Relaxed structures from a DFT study of antisite disorder in CaSi2 (R-3m); long-range order parameter 0.75, where 1 is ordered and 0 random

They can include metastable forms, forms that only their symmetry keeps from distorting, and reference structures, such as a clean host or a free molecule. Many lattices were held, and may come from another functional. Learned potentials proposed many of the starting structures, and made any amorphous part.

A periodic cell (66 Ca and 132 Si atoms), relaxed in PBEsol with the lattice free:
198
Lattice="7.8433 -8.9202 10.1791 9.7065 -7.7046 -10.016 11.6694 13.2686 -0.0258" pbc="T T T"
Ca 15.246 -4.529 -7.904
Ca 17.425 -1.044 -7.775
Ca 9.847 -7.868 -7.72
Ca 19.56 2.242 -7.691
Ca 11.772 -4.614 -7.631
Ca 13.545 -1.107 -7.608
Ca 15.431 1.971 -7.419
Si 18.344 4.965 -7.03
Si 14.004 -8.282 -6.675
Si 23.206 -0.074 -5.625
Si 19.246 -0.029 -5.618
Si 9.854 -3.52 -5.528
Si 11.593 0.14 -5.505
Si 17.546 3.183 -5.51
Si 21.425 3.231 -5.508
Si 19.52 6.426 -5.514
Si 11.626 -6.75 -5.408
Si 15.477 -0.152 -5.373
Si 13.656 3.318 -5.39
Si 15.702 6.581 -5.37
Si 15.294 -6.73 -5.317
Si 13.799 -3.453 -5.335
Si 13.675 -10.16 -5.201
Ca 16.781 -4.292 -5.083
Si 9.77 -1.318 -4.707
Si 21.2 -1.06 -4.679
Ca 7.122 -4.176 -4.569
Si 17.455 -1.379 -4.618
Si 13.397 -1.201 -4.574
Si 19.479 2.129 -4.554
Si 15.635 8.82 -4.558
Si 9.722 -7.873 -4.458
Si 11.765 -4.494 -4.501
Si 15.568 2.123 -4.482
Si 23.309 2.076 -4.532
Si 11.622 2.375 -4.542
Si 13.685 5.624 -4.495
Si 17.558 5.41 -4.432
Si 13.45 -7.889 -4.288
Si 17.234 -7.763 -4.286
Si 7.294 -1.446 -3.494
Ca 20.354 -3.704 -3.326
Ca 8.764 1.246 -3.114
Si 11.58 -0.555 -2.944
Si 14.944 7.11 -2.751
Si 10.526 3.61 -2.714
Ca 23.098 -0.163 -2.578
Ca 13.199 10.012 -2.596
Ca 19.277 -0.11 -2.513
Ca 15.494 -0.109 -2.374
Ca 17.491 3.228 -2.399
Ca 21.362 3.204 -2.384
Ca 13.59 3.281 -2.401
Ca 7.699 -6.817 -2.31
Ca 11.548 -6.647 -2.323
Ca 13.391 -3.232 -2.279
Ca 9.634 -3.034 -2.265
Si 22.975 -3.009 -2.292
Ca 11.849 6.561 -2.274
Ca 15.714 -13.271 -2.187
Ca 15.368 -6.794 -2.175
Ca 22.727 -6.055 -2.183
Ca 13.565 -10.198 -2.142
Ca 17.425 -10.013 -2.121
Ca 5.209 -3.252 -2.096
Ca 19 -6.806 -1.996
Ca 17.253 -3.323 -1.941
Si 6.651 -0.795 -1.374
Si 6.202 1.406 -0.813
Si 24.446 -3.975 -0.711
Si 2.055 0.938 -0.601
Si 21.254 0.895 -0.559
Si 13.514 0.997 -0.601
Si 15.502 4.486 -0.628
Si 13.927 7.871 -0.552
Si 9.63 -5.43 -0.522
Si 19.569 -2.365 -0.527
Si 7.773 4.313 -0.494
Si 11.119 11.182 -0.468
Si 17.425 0.986 -0.4
Si 9.748 1.143 -0.374
Si 11.573 4.299 -0.444
Si 19.414 4.331 -0.387
Si 9.765 7.748 -0.413
Si 11.597 -8.927 -0.267
Si 13.504 -5.484 -0.303
Si 5.914 -5.43 -0.286
Si 11.55 -2.052 -0.309
Si 15.468 -9.026 -0.169
Si 20.858 -5.467 -0.211
Si 15.416 -2.244 -0.165
Si 1.729 -1.394 -0.163
Si 17.57 -12.259 -0.108
Si 17.146 -5.552 -0.058
Si 27.275 -2.168 -0.107
Si 19.278 -8.929 0.018
Si 4.01 2.067 0.015
Si 23.382 -8.612 0.092
Si 23.249 1.983 0.129
Si 11.78 8.926 0.099
Si 15.479 2.178 0.212
Si 17.431 5.512 0.199
Si 13.561 5.596 0.19
Si 15.402 -11.386 0.317
Si 9.663 -7.673 0.296
Si 19.411 2.065 0.299
Si 9.682 5.497 0.336
Si 5.815 5.591 0.32
Si 17.72 -14.545 0.445
Si 11.548 -4.347 0.402
Si 7.6 -2.001 0.415
Si 17.575 -1.282 0.398
Si 21.578 -1.257 0.42
Ca 24.984 -0.323 0.407
Si 11.74 2.122 0.438
Si 15.72 9.114 0.422
Si 13.566 -7.749 0.469
Ca 4.448 -0.935 0.546
Si 19.515 -11.201 0.638
Si 21.207 -7.707 0.606
Si 7.879 -4.358 0.612
Si 13.514 -1.08 0.553
Si 7.884 2.258 0.639
Si 17.282 -7.799 0.749
Si 22.961 -5.059 0.743
Si 19.028 -4.313 0.732
Si 26.739 -4.31 0.742
Si 9.739 -0.955 0.753
Si 15.262 -4.397 0.855
Si 23.366 -2.702 0.906
Ca 13.531 -10.038 2.226
Ca 7.534 -6.818 2.173
Ca 19.64 -0.165 2.221
Ca 15.687 -0.081 2.226
Si 22.896 0.7 2.216
Ca 17.539 3.246 2.158
Ca 13.761 3.418 2.207
Ca 21.416 3.36 2.218
Ca 15.511 6.691 2.226
Ca 11.593 6.761 2.169
Ca 11.616 -6.585 2.292
Ca 13.697 10.012 2.374
Ca 15.814 -13.593 2.505
Ca 17.443 -10.195 2.506
Ca 9.993 3.254 2.507
Ca 19.307 -6.602 2.604
Ca 21.246 -3.503 2.634
Ca 5.986 -3.332 2.628
Ca 10.131 -3.08 2.697
Si 24.698 -2.119 2.745
Ca 7.687 0.028 2.718
Ca 11.842 0.069 2.711
Ca 15.349 -6.636 2.93
Ca 17.147 -3.288 2.964
Si 13.266 -2.641 3.321
Si 13.135 -12.548 3.635
Si 17.861 1.075 4.106
Si 12.026 4.647 4.153
Si 11.765 -8.713 4.391
Si 13.239 -4.977 4.409
Si 21.765 1.077 4.422
Si 15.865 4.454 4.364
Si 19.689 4.479 4.352
Si 5.776 -5.562 4.492
Si 15.48 -9.142 4.644
Si 12.383 2.239 4.623
Ca 8.758 -5.335 4.717
Si 19.541 -2.317 4.707
Si 15.027 -1.585 4.681
Si 7.842 -2.238 4.766
Si 17.394 -5.599 4.884
Si 11.566 -1.787 5.04
Si 9.285 1.444 4.979
Si 13.344 -10.459 5.084
Si 19.79 0.041 5.155
Ca 15.271 1.505 5.24
Si 17.883 3.219 5.199
Si 11.487 -6.444 5.338
Si 9.912 -9.944 5.359
Si 15.52 6.676 5.387
Si 13.79 3.939 5.563
Si 5.95 -3.46 5.704
Si 6.965 -7.181 5.793
Si 13.467 -3.004 5.813
Si 11.274 0.471 5.824
Si 9.796 -3.018 5.929
Si 17.733 -3.513 5.998
Ca 17.379 -0.689 6.294
Si 17.964 1.979 7.331
Ca 16.297 4.618 7.285
Ca 11.916 -8.707 7.359
Ca 13.51 -5.357 7.47
Ca 19.72 4.348 7.618
Ca 9.8 -5.564 7.849
Ca 15.445 -2.396 7.995
Ca 11.649 -1.986 8.073
Ca 15.868 1.066 9.443
Si 11.754 -4.497 9.716

A periodic cell (66 Ca and 132 Si atoms), relaxed in PBEsol with the lattice free:
198
Lattice="7.6452 -8.9389 9.8603 -13.5925 -10.2295 0.0137 7.6277 -11.1639 -9.8397" pbc="T T T"
Si -2.047 -19.136 -9.322
Ca 7.361 -11.169 -8.008
Ca 1.709 -14.611 -7.666
Ca 5.563 -14.603 -7.688
Ca -0.101 -17.929 -7.564
Ca 3.675 -11.241 -7.645
Ca -1.89 -21.471 -7.491
Ca -3.93 -17.749 -7.547
Si -2.47 -14.615 -6.881
Si 3.608 -13.524 -5.561
Si 7.354 -13.463 -5.622
Si 5.596 -16.879 -5.466
Si -0.093 -13.352 -5.472
Si 2.049 -9.974 -5.458
Si -0.19 -20.207 -5.36
Si -5.96 -17.061 -5.367
Si 1.796 -16.817 -5.44
Si -2.031 -16.623 -5.39
Si -4.023 -13.529 -5.354
Si -2.231 -23.484 -5.314
Si 3.633 -20.092 -5.275
Si 6.223 -11.349 -5.214
Ca -4.852 -19.981 -5.069
Si 5.505 -14.636 -4.646
Ca 5.14 -8.839 -4.598
Si -0.106 -17.901 -4.532
Si -5.975 -14.8 -4.526
Si 1.76 -14.592 -4.531
Si 9.339 -14.447 -4.456
Si 3.803 -11.434 -4.505
Si 1.932 -7.767 -4.483
Si 1.762 -21.32 -4.359
Si -2.186 -21.223 -4.409
Si 3.688 -17.864 -4.391
Si -3.872 -11.263 -4.443
Si 0.146 -11.156 -4.368
Si 7.438 -17.918 -4.344
Si -1.92 -14.303 -4.312
Si -0.459 -24.688 -4.237
Si -3.92 -17.334 -4.04
Si 7.558 -11.676 -3.142
Si 7.399 -14.072 -3.007
Si 0.978 -13.044 -2.839
Ca 5.138 -23.702 -2.538
Ca -1.547 -16.529 -2.499
Ca 7.694 -20.463 -2.394
Ca -6.404 -16.997 -2.42
Ca 5.595 -16.459 -2.394
Ca 2.066 -10.234 -2.375
Ca -1.931 -10.136 -2.37
Ca 3.69 -6.391 -2.448
Ca -0.397 -26.961 -2.277
Ca -0.16 -20.17 -2.312
Ca 1.857 -16.689 -2.255
Ca 9.297 -16.615 -2.251
Ca -4.051 -13.735 -2.334
Ca -7.686 -13.541 -2.281
Ca -5.842 -10.265 -2.278
Ca -3.889 -6.892 -2.29
Ca -0.04 -6.799 -2.311
Ca 1.827 -3.351 -2.276
Ca -2.405 -23.534 -2.209
Si 2.024 -22.614 -2.212
Ca 4.286 -13.143 -2.175
Ca 3.642 -19.971 -2.141
Ca -3.869 -20.119 -1.978
Si -1.236 -13.025 -1.929
Si 4.93 -8.99 -1.753
Si 6.617 -10.603 -1.253
Ca 2.363 -25.329 -1.061
Si 0.045 -22.588 -0.596
Ca -3.786 -16.753 -0.455
Si -5.795 -5.81 -0.505
Si 11.041 -22.435 -0.386
Si 1.798 -12.577 -0.408
Si -1.96 -5.72 -0.378
Si -0.078 -2.121 -0.447
Si 5.427 -25.791 -0.277
Si 3.533 -22.221 -0.254
Si -8.012 -15.749 -0.295
Si 3.714 -15.637 -0.295
Si -9.69 -12.462 -0.324
Si -3.916 -9.195 -0.343
Si -7.756 -9.061 -0.324
Si 0.034 -9.055 -0.289
Si -5.888 -18.939 -0.167
Si 11.365 -15.695 -0.203
Si -1.972 -14.439 -0.17
Si -0.184 -11.423 -0.186
Si -11.534 -9.178 -0.212
Si 1.819 -5.74 -0.184
Si -1.896 -19.053 -0.141
Si 1.371 -18.742 -0.055
Ca 6.531 -18.612 -0.075
Si -5.55 -12.457 -0.056
Si 1.739 -28.049 -0.017
Si 7.563 -24.721 -0.01
Si -4.274 -22.42 -0.045
Si 9.513 -18.8 -0.044
Si -0.223 -16.067 0.009
Si 7.482 -15.847 -0.045
Si -5.91 -14.817 0.045
Si 13.089 -21.252 0.06
Ca 2.723 -8.43 0.116
Si -0.207 -24.772 0.17
Si -2.007 -21.449 0.18
Si 9.097 -21.151 0.202
Si 3.686 -17.971 0.212
Si 11.792 -18.037 0.168
Si -7.653 -11.359 0.197
Si 5.505 -7.812 0.231
Si -0.072 -4.426 0.213
Si 9.394 -14.519 0.286
Si 3.525 -11.209 0.275
Si -2.002 -8.044 0.324
Si -3.943 -4.616 0.284
Si -9.926 -14.65 0.382
Si 1.689 -14.738 0.393
Si 5.626 -14.46 0.368
Si 5.762 -12.074 0.408
Si -11.641 -11.413 0.436
Si -5.779 -7.994 0.375
Ca 6.361 -22.276 0.53
Si 1.493 -21.061 0.506
Ca -2.736 -11.559 0.846
Si 4.12 -24.225 0.929
Si -3.903 -19.071 1.223
Si -0.626 -17.974 1.508
Si 8.442 -17.408 1.693
Ca -0.107 -26.84 2.122
Ca -2.252 -23.668 2.146
Ca -3.881 -14.236 2.11
Ca -7.819 -13.588 2.139
Ca -6.206 -16.979 2.197
Ca -0.235 -13.611 2.201
Ca -0.114 -6.835 2.237
Ca 1.66 -23.497 2.273
Ca 3.699 -20.223 2.278
Si -3.095 -17.131 2.318
Ca 8.049 -10.715 2.257
Ca 1.186 -10.412 2.292
Ca -5.719 -10.256 2.284
Ca -3.871 -6.868 2.298
Ca 1.808 -16.821 2.395
Ca 5.492 -16.717 2.394
Ca 7.438 -13.632 2.413
Ca 3.609 -13.472 2.353
Ca 5.071 -9.972 2.44
Ca 3.671 -6.478 2.438
Ca 1.8 -3.355 2.366
Ca 7.801 -20.057 2.588
Si 0.582 -20.396 2.767
Si 9.465 -15.638 2.807
Si -2.159 -9.661 3.05
Ca -2.251 -20.499 3.119
Si -4.182 -16.209 4.237
Si -2.187 -12.193 4.219
Si -7.228 -11.735 4.236
Si 11.375 -15.461 4.257
Si -0.119 -22.391 4.374
Si 5.682 -19.077 4.437
Si -8.168 -15.587 4.365
Si 1.778 -12.316 4.407
Si -6.299 -19.102 4.523
Si 1.811 -19.149 4.491
Ca -1.302 -17.774 4.492
Si 7.55 -15.651 4.492
Si 5.562 -12.309 4.504
Si 9.376 -12.219 4.482
Si -0.213 -8.944 4.523
Si 3.593 -8.761 4.518
Si 1.66 -5.559 4.496
Si 3.606 -15.69 4.552
Si -0.147 -15.286 4.634
Si -6.349 -16.778 5.179
Ca -5.081 -13.42 5.198
Si -2.153 -23.445 5.265
Si 1.829 -10.088 5.333
Si 5.611 -16.845 5.389
Si -0.107 -20.274 5.491
Si -4.343 -20.187 5.514
Si 1.661 -16.832 5.491
Si 3.626 -13.402 5.499
Si 7.516 -13.419 5.492
Si -0.178 -13.089 5.466
Si -2.117 -10.112 5.533
Si 5.453 -10.096 5.493
Si 3.624 -6.559 5.48
Si -2.561 -15.369 5.76
Ca -4.569 -17.505 7.008
Si 2.566 -11.739 7.108
Si 7.394 -9.953 7.112
Ca -1.973 -19.306 7.645
Ca -0.255 -15.706 7.612
Ca 5.56 -12.336 7.582
Ca 3.628 -8.835 7.631
Si 0.339 -12.267 7.786
Si 6.338 -8.226 8.6

A periodic cell (66 Ca and 132 Si atoms), relaxed in PBEsol with the lattice free:
198
Lattice="-7.8359 -8.9589 9.9884 13.2246 1.2802 9.7588 -7.8081 11.4641 10.244" pbc="T T T"
Ca -0.057 0.094 2.401
Si -0.081 -2.195 4.469
Si -1.895 1.17 4.607
Si 1.8 1.297 4.56
Si 3.868 0.26 5.163
Si -2.024 -3.272 5.448
Si 0.012 -0.002 5.546
Si -2.09 3.433 5.475
Si -3.815 0.066 5.576
Ca -4.121 5.189 7.075
Ca 3.285 -1.503 7.215
Ca 5.733 1.381 7.328
Ca -0.019 -2.269 7.531
Ca -5.767 0.778 7.626
Ca -3.837 -2.208 7.668
Ca -2.022 1.31 7.699
Ca 1.727 1.353 7.698
Ca -5.966 -5.468 7.752
Ca -0.165 4.584 7.756
Ca -6.112 8.133 8.109
Si -1.819 -1.057 9.432
Si 0.343 -4.475 9.456
Si 7.754 2.16 9.456
Si 3.893 2.282 9.644
Si 5.87 3.57 9.611
Si -2.069 5.887 9.612
Si -5.985 -7.685 9.681
Si -3.943 -4.342 9.709
Si 1.888 5.76 9.727
Si -5.703 -1.167 9.844
Si 1.9 -1.015 9.774
Si -0.108 2.388 9.758
Si -4.101 9.325 9.83
Si -1.736 -3.416 9.879
Si 4.212 -0.083 9.887
Ca -4.936 2.83 9.905
Si -3.75 0.184 10.04
Si -5.845 5.676 9.97
Si -7.442 -4.227 10.086
Si 11.08 0.479 10.067
Si -2.141 3.579 10.142
Si -3.905 -6.642 10.259
Si 1.963 3.465 10.325
Si -7.384 0.46 10.365
Si -0.094 6.972 10.399
Si -0.053 0.073 10.54
Si -7.861 7.042 10.47
Si -3.98 7.05 10.467
Si -6.09 10.442 10.512
Si -7.721 -6.499 10.643
Si 7.028 0.28 10.621
Si -5.475 -3.122 11.146
Si 1.298 -2.963 11.055
Si 8.467 4.665 11.912
Ca -1.742 -5.48 12.082
Ca -2.798 -2.033 12.068
Ca 2.174 1.302 12.319
Ca -9.445 1.38 12.345
Ca 9.269 1.369 12.296
Ca -1.986 1.488 12.286
Ca 0.047 4.616 12.325
Ca 3.747 -2.037 12.397
Ca 7.606 -2.038 12.412
Ca -3.633 4.929 12.414
Ca 1.921 8.036 12.369
Ca -5.955 8.18 12.447
Ca -9.621 -5.56 12.47
Ca -7.826 -2.027 12.53
Ca 5.552 3.617 12.48
Ca -6.707 4.046 12.52
Si -9.184 5.216 12.494
Ca -2.055 8.093 12.528
Ca -5.728 -5.584 12.55
Ca -5.325 0.45 12.57
Si 5.988 0.778 12.766
Si 3.694 5.738 12.873
Si 0.026 -3.015 12.995
Si 1.262 -1.118 13.774
Si 9.183 5.533 14.06
Si -2.068 -7.612 14.202
Si -8.899 3.442 14.193
Si 0.026 9.296 14.324
Si 9.295 -0.848 14.402
Si 7.368 2.214 14.443
Si -0.137 2.39 14.431
Si -4.299 2.606 14.368
Si 0.055 -4.971 14.458
Si 5.531 -0.833 14.486
Si -5.772 6.047 14.53
Si -4.16 9.507 14.456
Si -7.992 -4.312 14.626
Si -3.028 -0.494 14.553
Si -1.95 5.573 14.613
Si 1.795 5.763 14.616
Si 5.418 5.836 14.648
Si 3.752 -4.523 14.666
Ca -5.094 -2.794 14.677
Si 3.604 2.563 14.659
Si 3.915 9.048 14.682
Si -9.318 -0.382 14.774
Si -6.892 -0.442 14.759
Si -9.957 5.995 14.756
Si -2.232 -5.362 15.108
Si 3.215 -1.252 15.24
Si 7.33 4.491 15.193
Si -2.245 1.695 15.332
Si 1.841 8.028 15.313
Si 2.016 -5.942 15.428
Si 7.381 -2.055 15.411
Si -0.128 11.491 15.402
Ca -1.11 -2.524 15.454
Si 0.306 0.253 15.481
Si -4.031 4.693 15.516
Si -7.86 5.166 15.464
Si -5.878 8.212 15.542
Si -6.109 -5.463 15.594
Si -4.839 0.551 15.631
Si 5.442 1.316 15.564
Si -0.073 4.516 15.595
Si 5.854 7.994 15.614
Si -9.839 1.768 15.822
Si 3.607 4.713 15.769
Si -8.101 -2.183 15.858
Si -11.762 4.832 15.867
Si 2.553 0.939 16.036
Ca -6.918 2.474 16.045
Ca -2.085 8.153 15.953
Si 3.388 -3.161 16.617
Si 0.507 9.451 16.76
Si 2.975 9.293 17.118
Ca -5.919 5.701 17.528
Ca 0.434 -4.689 17.559
Ca -4.064 -4.47 17.59
Ca 5.365 -0.96 17.638
Ca -2.225 -0.452 17.608
Ca 0.036 2.341 17.726
Ca 1.758 12.104 17.656
Ca -10.061 -0.721 17.753
Ca -3.934 2.43 17.79
Ca -2.079 5.406 17.795
Ca 1.514 6.011 17.806
Ca 5.384 6.002 17.789
Ca 4.083 -5.776 17.923
Ca -6.131 -0.893 17.859
Ca -9.717 5.879 17.861
Ca 1.749 -1.007 17.988
Ca -11.996 2.631 17.99
Ca 3.823 2.66 17.996
Si -8.955 2.179 18.056
Ca -1.242 9.659 18.989
Si -1.938 -3.062 19.083
Si 3.384 7.766 19.082
Si -6.185 3.332 19.248
Si 5.089 10.691 19.419
Si -8.038 0.313 19.619
Ca -4.414 7.554 19.648
Si -2.201 3.42 19.837
Si -9.774 3.644 19.837
Si 1.731 -3.271 19.882
Si -4.054 -0.009 19.86
Si -0.18 0.072 19.877
Si 3.778 0.361 19.866
Si 1.765 3.751 19.861
Si -0.49 6.944 19.92
Si 1.935 -5.667 20.111
Si -4.243 4.643 20.125
Si 3.549 5.308 20.178
Si 1.277 10.6 20.222
Si 3.646 -1.95 20.408
Si -6.021 1.27 20.356
Si 1.716 1.391 20.447
Si -7.716 4.728 20.355
Si 1.493 8.199 20.436
Si -3.846 -2.376 20.52
Si -0.322 4.631 20.491
Si -2.125 1.195 20.576
Si -9.93 1.366 20.597
Si -0.315 -2.302 20.656
Si -2.121 8.095 21.11
Ca -7.872 2.566 22.337
Ca 3.434 9.52 22.313
Ca -4.105 2.397 22.364
Ca -11.876 2.614 22.407
Ca -0.199 2.382 22.529
Ca -2.285 5.722 22.517
Ca 1.312 5.894 22.509
Ca -2.07 -0.934 22.592
Ca 1.748 -0.833 22.569
Ca -5.866 5.852 22.571
Si -5.924 3.459 24.547
Si -2.221 3.569 24.452
Si 1.322 3.835 24.742
Si -0.447 7.163 24.659
Si 0.073 0.177 24.94
Si -4.043 2.325 25.51
Si -0.498 2.45 25.633
Si -2.131 5.702 25.605
Si -2.435 3.033 27.206
